At the r²SCAN+rVV10 level, the reaction HfCp(NMe2)3 → C11H22HfN3* + H* (by C-H scission; HfCp(NMe2)3 = (cyclopentadienyl)tris(dimethylamido)hafnium) at a full inhibitor layer of 2,2,6,6-tetramethyl-3,5-heptanedione (enol) (bound by Hthd → C11H19O2* + ½ H2; 1.9 per nm²) on clean Ru(0001) (A = 1.57 nm² per cell) shows an atoms-in-molecules (AIM) charge of the reacting Ru atom at the transition state of 0.01 e, an atoms-in-molecules (AIM) charge of the reacting C atom at the transition state of 0.55 e and an atoms-in-molecules (AIM) charge of the reacting H atom at the transition state of -0.17 e.